Simulation summary

At the HSE06-D3(BJ)//r2SCAN+rVV10 level, the ligand transfer O* + GeF4 → O-GeF3* + F*, which hands F to a top Si atom (originally bonded to 4 O) on amorphous SiO2 with 1.4 free OH per nm² (1.45 nm² cell) (remark: not checked against measurements; a higher saddle may lie on the way; one patch of a glass that a learned potential made; the saddle covers only a later part of the step; the saddle covers only part of the step; the site is in a strained three-membered ring; the surface is metastable, as it has a lower form) shows an Ea,rev of 2.13 eV. At the PBEsol on HSE06 geometries level, Sc on Hf's site next to interstitial H in monoclinic HfO2 in P21/c (charge -1, spin 1/2, about C1 symmetry, nucleus: Hf with 7 O at 2.04 to 2.24 Å, 3.38 Å from the atom with the most spin) (remark: this charge is never the stable one) shows a site spin magnetisation (Voronoi-cell integration) of 0.030 electrons.